First-principles data

α-cristobalite SiO2(101) with 4.9 single silanols per nm², etch step (*O)SiF3 + HCl(g) + NH3(g) → *OH + NH3(g) + SiClF3(g) (HCl breaking the last Si-O back bond, with NH3 as the proton's relay; once the site has reacted with 2 HF), 1.63 nm² cell; transition-state theory on HSE06-D3(BJ)//r²SCAN+rVV10 with a CCSD(T) cluster correction (remark: r2SCAN+rVV10 missed its lab check on barriers; a higher saddle may lie on the way; a proton is already shared or passed in the adsorbed state; the products lie above the transition state; the saddle covers only a later part of the step); base-10 logarithm of the first-order rate constant in s⁻¹ for reaction of the adsorbed reactant at 25 °C -14.2; base-10 logarithm of the first-order rate constant in s⁻¹ for reaction of the adsorbed reactant at 250 °C -2.8; base-10 logarithm of the first-order rate constant in s⁻¹ for reaction of the adsorbed reactant at 600 °C 3.3